Calculated properties

GGA-PBEsol gives Ag2HfSO6 (space group Fm-3m) an average electron effective mass of 0.32 mₑ.
r2SCAN meta-GGA predicts that Ti2Pt2InSb (space group I-42d) (remark: doubtful) has an average electron effective mass of 0.73 mₑ.
GGA-PBEsol gives ordered Rb1.5Na0.5S (space group P-4m2) an average electron effective mass of 0.33 mₑ.
HSE06 hybrid DFT predicts that FePSe (space group P21/c) (under uniaxial strain of +0.75% in the [001] direction) has an average electron effective mass of 2.49 mₑ.
DFT-LDA gives Li2Ge2Se3 (space group C2/m) an average electron effective mass of 0.28 mₑ.
r2SCAN meta-GGA gives As4GeS8 (space group F-43m) (remark: doubtful: two programs disagree under PBEsol) an average electron effective mass of 0.28 mₑ.
vdW-DF-cx predicts that C6H12 (space group P21/c) has an average electron effective mass of 2.57 mₑ.
r2SCAN meta-GGA gives NaAlSiO4 (space group I-4) an average electron effective mass of 0.49 mₑ.
r2SCAN meta-GGA predicts that Cu2ZnGeS4 (space group Ama2) has an average electron effective mass of 0.17 mₑ.
vdW-DF-cx gives TiNiCl6 (space group P-31m) an average electron effective mass of 2.75 mₑ.
MGGAC predicts that BaSiCl6 (space group Fm-3m) has an average electron effective mass of 0.60 mₑ.
WC gives LaSH (space group P-6m2) (at 3 GPa) an average electron effective mass of 0.37 mₑ.
r²SCAN+D3(BJ) gives C2H6Hg (space group P21/c) an average electron effective mass of 0.84 mₑ.
mBJ gives HgAlInS2Te2 (space group C2) an average electron effective mass of 0.23 mₑ.
SG4 predicts that Li3GaN2 (space group Ia-3) (-3% (110) biaxial strain) has an average electron effective mass of 0.38 mₑ.
rVV10 predicts that C16H10CdN4O2 (space group P-1) has an average electron effective mass of 4.12 mₑ.